{"compound": "BaMg (101) surface", "space_group": "P4/mmm", "system": "12.1 Å film", "method": "rev-vdW-DF2", "D(E) averaged from about 0.2 eV below to about 0.2 eV above EF [states/eV per atom]": 1.054}
{"compound": "Hf4Ir3Cu", "space_group": "Pmm2", "method": "r2SCAN meta-GGA", "unit cell dimension a [Å]": 3.168, "unit-cell parameter b [Å]": 4.386, "unit cell dimension c [Å]": 10.18}
{"compound": "LaInOSe2", "space_group": "Aem2", "system": "V_La (q = 0), 30-atom cell", "method": "DD-r²SCANH", "remark": "doubtful: the moment doesn't fit the electron count, so bands are partly filled on this k-mesh", "calculated largest gap near EF [eV]": 1.080, "calculated energy of the lowest unoccupied state relative to the highest occupied state [eV]": 0.000, "total spin moment ms of the cell [Bohr magnetons]": 0.500, "maximum local spin moment [Bohr magnetons]": 0.124}
{"compound": "Rb2CuCl2Br2 (001) surface", "space_group": "Cmce", "system": "10.7 Å film", "method": "DFT (PBEsol)", "maximum local spin moment [Bohr magnetons]": 0.475}
{"compound": "Sr3NiAu (010) surface", "space_group": "C2/m", "system": "8.2 Å film", "method": "DFT (PBEsol)", "surface formation energy [J m-2]": 0.58}
{"compound": "AsSeCl", "space_group": "P3m1", "system": "2D form, 2 layers", "method": "r²SCAN+D3(BJ)", "conduction-band effective mass [m_0]": 0.26}
{"compound": "MgCdS2", "space_group": "P-4m2", "system": "Au_Mg, 1 in 8", "method": "MACE-MPA-0 (machine-learned potential)", "substitutional energy [eV]": 3.45}
{"compound": "Hf3TiS2Se6", "space_group": "C2", "system": "2D form, 1 layer", "method": "HSE06+D3", "calculated band gap Eg [eV]": 0.99}
{"compound": "RhPtGe2 (010) surface", "space_group": "Pmn2_1", "system": "16.6 Å film", "method": "DFT (PBEsol)", "surface formation energy [J m-2]": 2.12}
{"compound": "CdZnGeO4", "space_group": "Cm", "system": "V_O (q = 0) (site 2 of 8), 28-atom cell, from the pure elements", "method": "r2SCAN meta-GGA", "formation enthalpy [eV]": 3.33}
{"compound": "BaPd4B", "space_group": "Pnma", "system": "Ag_Pd (11-fold site), 1 in 16", "method": "r2SCAN meta-GGA", "substitutional energy [eV]": 0.62}
{"compound": "BaMgAu2Zn", "system": "(100) film, about 9 Å thick, with Ag for the outermost Au", "method": "WC", "E_vac − EF [eV]": 2.73}
{"compound": "CaRu6P4", "space_group": "P-6m2", "system": "V_Ru (q = 0) (11-fold site), 33-atom cell, from the pure elements", "method": "DFT (PBEsol)", "formation enthalpy [eV]": 1.85}
{"compound": "MgPd14In", "space_group": "P4/mmm", "system": "H_i (q = 0), 32-atom cell, from the pure elements", "method": "PET-OMat-S (machine-learned potential)", "formation enthalpy [eV]": -0.27}
{"compound": "NbMo3S4Se4", "space_group": "P-6m2", "system": "Sb substituting for Mo (next to 3 S and 3 Se), 16.7% Sb", "method": "rVV10", "D(E) averaged from about 0.4 eV below to about 0.4 eV above EF [states/eV per atom]": 0.296}
{"compound": "BaMg2Ge2", "space_group": "I4/mmm", "system": "(100) surface, 9.2 Å film", "method": "DFT (PBEsol)", "E_vac − EF [eV]": 3.20}
{"compound": "NaAuSe2 (010) surface", "space_group": "P2_1/c", "system": "16.7 Å film", "method": "HISS", "calculated lowest direct band-gap energy E_dir [eV]": 1.020}
{"compound": "Bi2OSF2 (110) surface", "space_group": "Pmc2_1", "system": "3.4 Å film", "method": "HISS+SOC", "calculated band gap Eg [eV]": 2.76}
{"compound": "Cs2PbCl2Br2 (100) surface", "space_group": "I4/mmm", "system": "5.6 Å film", "method": "HSE06 hybrid DFT", "surface formation energy [J m-2]": 0.09}
{"compound": "Ta2Mo2S3Se5", "space_group": "Cm", "method": "vdW-DF-C09", "calculated band gap Eg [eV]": 0.00}
{"compound": "IrCo3Ni2 (11-20) surface", "space_group": "P3m1", "system": "6.4 Å film", "method": "HISS", "D(E) averaged from about 0.2 eV below to about 0.2 eV above EF [states/eV per atom]": 0.171, "spin polarisation near the Fermi level [%]": 23.40}
{"compound": "KIrSe2 (11-20) surface", "space_group": "R-3m", "system": "11.6 Å film", "method": "r²SCAN+SOC", "EA [eV]": 3.11}
{"compound": "GdPdSb (10-10) surface", "space_group": "P6_3mc", "system": "11.8 Å film", "method": "DFT (PBEsol)", "calculated band gap Eg [eV]": 0.00}
{"compound": "Ru9Ir5", "space_group": "P3m1", "system": "Cu_Ir (site 2 of 5), 6.67% Cu", "method": "HSE06 hybrid DFT", "D(E) averaged from about 0.4 eV below to about 0.4 eV above EF [states/eV per atom]": 0.693}